[GGA-PBEsol] CsRb5Au2Br4 [C2/m], -1% biaxial strain in the (001) plane: computed smallest direct gap = 3.214 eV
[GGA-PBEsol] Zr6C2B [P-31m, #162]: C33 = 180.0 GPa, C44 = 18.16 GPa, VRH Poisson's ratio = 0.313
[HSE06 hybrid DFT] ZnAgRhY [F-43m, #216]: min. optical phonon freq. at Γ (imag. as negative) = 77.17 cm^-1
[r2SCAN meta-GGA] MgAgAuY [F-43m, #216]: formation energy = -0.6 eV per atom
[GGA-PBEsol] γ''-Ni3Nb, uniaxial strain ∥ [110]: +1% (remark: without LO-TO splitting): highest-frequency Γ mode without LO–TO splitting = 248 cm^-1
[HSE12+SOC] SnNi4Zr [F-43m, #216]: computed band gap = 0.0 eV
[GGA-PBEsol] Be2Zn2SeS3 [C2]: formation energy = -0.9 eV per atom
[SevenNet-0 (machine-learned potential)] LiKSO4 [F-43m, #216]: formation energy = -1.9 eV per atom
[mBEEF] Hf2S [P63/mmc], +2.4% biaxial strain in the (10-10) plane: total energy per atom referenced to zero strain = 17.09 meV/atom, average in-plane normal stress (+ tensile, − compressive) = 5.839 GPa
[PET-OMat-S (machine-learned potential)] Cd2Si2AsSb3 [C2, #5]: ΘD (elastic) = 228.9 K
[r2SCAN meta-GGA] ZnBeTe2 [Cm, #8]: average volume per atom = 25 A^3/atom
[GGA-PBEsol] Al2RhNb [P4/mmm, #123]: mean density of states in a window of roughly ±0.2 eV centred on EF = 0.387 states/eV per atom, arithmetic mean of the Voigt and Reuss shear moduli = 88.01 GPa, Young's modulus (Voigt–Reuss–Hill average) = 226.4 GPa, C11 = 299.8 GPa, C12 = 108.1 GPa, C13 = 137.4 GPa